Formula & Case & Functional & Remark & Result \\
\hline
gaseous ZnMe2(PH3) & name: dimethyl(phosphine)zinc & binary-encounter-Bethe (BEB) theory on G0W0 levels//ωB97X-D3(BJ) & this method missed its lab check & maximum total electron-impact ionization cross section 14.9 Å² \\
gaseous AsO2F & name: fluorodioxoarsenic & binary-encounter-Bethe (BEB) theory on Hartree-Fock orbitals with an ωB97M-V threshold & this method missed its lab check & maximum total electron-impact ionization cross section 6.02 Å² \\
gaseous GaCl2(OSiH3) & name: dichloro(siloxo)gallium & binary-encounter-Bethe (BEB) theory on Hartree-Fock orbitals with an ωB97M-V threshold & this method missed its lab check & maximum total electron-impact ionization cross section 13.6 Å² \\
gaseous HfF4(NHMe2) & name: (dimethylamine)tetrafluorohafnium & binary-encounter-Bethe (BEB) theory on G0W0 levels//ωB97X-D3(BJ) & not checked against measurements & maximum total electron-impact ionization cross section 16.2 Å²; E(σ_max) for electron-impact ionization 98 eV \\
gaseous HSCH2CH2SH & name: 1,2-ethanedithiol & binary-encounter-Bethe (BEB) theory on G0W0 levels//ωB97X-D3(BJ) & this method missed its lab check & maximum total electron-impact ionization cross section 14.2 Å² \\
gaseous Mo(C2H4) & name: (ethylene)molybdenum & binary-encounter-Bethe (BEB) theory on G0W0 levels//ωB97X-D3(BJ) & not checked against measurements & maximum total electron-impact ionization cross section 14.4 Å²; E(σ_max) for electron-impact ionization 62 eV \\
gaseous V(OiPr)2 & name: diisopropoxovanadium & binary-encounter-Bethe (BEB) theory on G0W0 levels//ωB97X-D3(BJ) & not checked against measurements & maximum total electron-impact ionization cross section 25.8 Å²; E(σ_max) for electron-impact ionization 78 eV \\
gaseous CuCl(PH3) & name: chloro(phosphine)copper & binary-encounter-Bethe (BEB) theory on G0W0 levels//ωB97X-D3(BJ) & not checked against measurements & maximum total electron-impact ionization cross section 11.4 Å²; E(σ_max) for electron-impact ionization 86 eV \\
gaseous Cr(CO)4(PH3) & name: tetracarbonyl(phosphine)chromium & binary-encounter-Bethe (BEB) theory on G0W0 levels//ωB97X-D3(BJ) & not checked against measurements & maximum total electron-impact ionization cross section 21.7 Å²; E(σ_max) for electron-impact ionization 86 eV \\
gaseous GeMe & name: methylgermanium & binary-encounter-Bethe (BEB) theory on G0W0 levels//ωB97X-D3(BJ) & this method missed its lab check & maximum total electron-impact ionization cross section 7.86 Å² \\
gaseous GeOI2 & name: diiodooxogermanium & binary-encounter-Bethe (BEB) theory on Hartree-Fock orbitals with an ωB97M-V threshold & this method missed its lab check & maximum total electron-impact ionization cross section 13.6 Å² \\
gaseous Ti(OMe)4(OH2) & name: aquatetramethoxotitanium & binary-encounter-Bethe (BEB) theory on G0W0 levels//ωB97X-D3(BJ) & not checked against measurements & maximum total electron-impact ionization cross section 26.4 Å²; E(σ_max) for electron-impact ionization 83 eV \\
gaseous CClI & name: chloroiodomethylene & binary-encounter-Bethe (BEB) theory on Hartree-Fock orbitals with an ωB97M-V threshold & this method missed its lab check & maximum total electron-impact ionization cross section 9.94 Å² \\
gaseous TiCl4(AsH3) & name: (arsine)tetrachlorotitanium & binary-encounter-Bethe (BEB) theory on G0W0 levels//ωB97X-D3(BJ) & not checked against measurements & maximum total electron-impact ionization cross section 22.5 Å²; E(σ_max) for electron-impact ionization 67 eV \\
gaseous AsMe2(SMe) & name: (methanethiolato)dimethylarsine & binary-encounter-Bethe (BEB) theory on G0W0 levels//ωB97X-D3(BJ) & this method missed its lab check & maximum total electron-impact ionization cross section 18.4 Å² \\
gaseous GeMe3(CF3) & name: trimethyl(trifluoromethyl)germane & binary-encounter-Bethe (BEB) theory on G0W0 levels//ωB97X-D3(BJ) & this method missed its lab check & maximum total electron-impact ionization cross section 17.2 Å² \\
gaseous BEtCl2 & name: dichloro(ethyl)borane & binary-encounter-Bethe (BEB) theory on Hartree-Fock orbitals with an ωB97M-V threshold & this method missed its lab check & maximum total electron-impact ionization cross section 13.2 Å² \\
gaseous ICN & name: cyanogen iodide & binary-encounter-Bethe (BEB) theory on Hartree-Fock orbitals with an ωB97M-V threshold & this method missed its lab check & maximum total electron-impact ionization cross section 7.55 Å² \\
gaseous GaBr3(thf) & name: tribromo(tetrahydrofuran)gallium & binary-encounter-Bethe (BEB) theory on G0W0 levels//ωB97X-D3(BJ) & this method missed its lab check & maximum total electron-impact ionization cross section 27.4 Å² \\
gaseous AlCl(NCO) & name: chloro(isocyanato)aluminium & binary-encounter-Bethe (BEB) theory on Hartree-Fock orbitals with an ωB97M-V threshold & this method missed its lab check & maximum total electron-impact ionization cross section 9.72 Å² \\
gaseous CCl2Br & name: bromodichloromethyl radical & binary-encounter-Bethe (BEB) theory on G0W0 levels//ωB97X-D3(BJ) & this method missed its lab check & maximum total electron-impact ionization cross section 12.7 Å² \\
gaseous Hf(MeCp)(NMe2) & name: (dimethylamido)(methylcyclopentadienyl)hafnium & binary-encounter-Bethe (BEB) theory on G0W0 levels//ωB97X-D3(BJ) & not checked against measurements; a ground state's spin is unsure; spin-contaminated & maximum total electron-impact ionization cross section 30.7 Å²; E(σ_max) for electron-impact ionization 66 eV \\
gaseous GaMePh & name: methyl(phenyl)gallium & binary-encounter-Bethe (BEB) theory on Hartree-Fock orbitals with an ωB97M-V threshold & this method missed its lab check & maximum total electron-impact ionization cross section 18.7 Å² \\
gaseous Mn(CO)4 & name: tetracarbonylmanganese & binary-encounter-Bethe (BEB) theory on G0W0 levels//ωB97X-D3(BJ) & not checked against measurements; a ground state's spin is unsure & maximum total electron-impact ionization cross section 16.8 Å²; E(σ_max) for electron-impact ionization 95 eV \\
gaseous Si(OMe)2 & name: dimethoxosilicon & binary-encounter-Bethe (BEB) theory on Hartree-Fock orbitals with an ωB97M-V threshold & this method missed its lab check & maximum total electron-impact ionization cross section 11.3 Å² \\
gaseous BCl2(dmp) & name: dichloro(3-dimethylaminopropyl)borane & binary-encounter-Bethe (BEB) theory on G0W0 levels//ωB97X-D3(BJ) & this method missed its lab check & maximum total electron-impact ionization cross section 25.6 Å² \\
gaseous SnH3(iPr) & name: trihydrido(isopropyl)tin & binary-encounter-Bethe (BEB) theory on Hartree-Fock orbitals with an ωB97M-V threshold & this method missed its lab check & maximum total electron-impact ionization cross section 13.3 Å² \\
gaseous InMe2(Me-amd) & name: (N,N'-dimethylacetamidinato)dimethylindium & binary-encounter-Bethe (BEB) theory on Hartree-Fock orbitals with an ωB97M-V threshold & this method missed its lab check & maximum total electron-impact ionization cross section 24.2 Å² \\
gaseous GaH3(NCMe) & name: (acetonitrile)trihydridogallium & binary-encounter-Bethe (BEB) theory on Hartree-Fock orbitals with an ωB97M-V threshold & this method missed its lab check & maximum total electron-impact ionization cross section 10.3 Å² \\
gaseous NbPhCl4 & name: tetrachloro(phenyl)niobium & binary-encounter-Bethe (BEB) theory on G0W0 levels//ωB97X-D3(BJ) & not checked against measurements & maximum total electron-impact ionization cross section 32.2 Å²; E(σ_max) for electron-impact ionization 70 eV \\
gaseous GaMe2(NCO) & name: (isocyanato)dimethylgallium & binary-encounter-Bethe (BEB) theory on G0W0 levels//ωB97X-D3(BJ) & this method missed its lab check & maximum total electron-impact ionization cross section 14.0 Å² \\
gaseous RhCp(CO)(PMe3) & name: carbonyl(cyclopentadienyl)(trimethylphosphine)rhodium & binary-encounter-Bethe (BEB) theory on G0W0 levels//ωB97X-D3(BJ) & not checked against measurements & maximum total electron-impact ionization cross section 36.7 Å²; E(σ_max) for electron-impact ionization 72 eV \\